Task: estimate the EAM (force field) result for Ta3W in Immm (+1.8% shear strain between [100] and [010]).
Answer: strain energy Es 1.763 meV atom⁻¹ and shearing stress 1.806 GPa

Q: What does rev-vdW-DF2 give for ordered Ga0.625Al0.375Te0.375Se0.625 in P3m1, No. 156 (P = 1 GPa)?
A: The volume per atom is 26 Å^3/atom.

Q: What does SCAN give for CrB-type ScSi in Cmcm, No. 63 (P = 2 GPa)?
A: The electronic density of states near the Fermi level (within about 0.2 eV) is 0.479 states/eV per atom and the average Fermi velocity is 4.662 10⁵ m/s.

Q: What does MACE-MPA-0 (machine-learned potential) give for SnU in R-3m, No. 166?
A: The volume per atom is 24 Å^3/atom.

Task: estimate the LDA (VWN) result for LaN2 in Fm-3m, No. 225.
Answer: electronic density of states near the Fermi level (within about 0.2 eV) 1.423 states/eV per atom and average Fermi velocity 2.965 10⁵ m/s

Task: estimate the SCAN+rVV10 result for ZrYNO2 in I212121, No. 24.
Answer: calculated electronic band gap 2.7 eV

Q: What does SevenNet-l3i5 (machine-learned potential) give for AlGaFe in P42/mmc, No. 131 (remark: not the ground state)?
A: The incompressibility is 119 GPa.

Task: estimate the r²SCAN result for Cu2Ru3Si5 in R-3m, No. 166.
Answer: electronic density of states near the Fermi level (within about 0.2 eV) 0.508 states/eV per atom